Computed values

1. Fe on Ga's site near the interface of amorphous SiO2 on amorphous InGaZnO4 (model 2), 4.1 Å into the amorphous InGaZnO4 from interface 1: HSE06 (remark: one site in one model; the glass itself may hold the carrier; includes a wider rearrangement of the stack; an unsure charge correction) (+2/+1) charge transition level above the VBM of amorphous InGaZnO₄ 0.61 eV, (+1/0) charge transition level above the VBM of amorphous InGaZnO₄ 0.93 eV
2. near-interface N_O in an a-Al₂O₃/a-InGaZnO₄ stack, 2.5 Å into the a-InGaZnO₄ from interface 1: HSE06 (remark: one site in one model; one charge is only metastable; the glass itself may hold the carrier; includes a wider rearrangement of the stack; its depth differs with its charge; this method missed its lab check) (+4/+3) charge transition level above the VBM of amorphous InGaZnO₄ 3.43 eV